InIrTiMg (space group F-43m) by DFT-r2SCAN → hole mass (harmonic mean over directions) 0.683 m_e, shear modulus (Hill average) 45.00 GPa, Young's modulus (Hill average) 122.6 GPa, elastic constant C11 172.8 GPa, elastic constant C12 135.4 GPa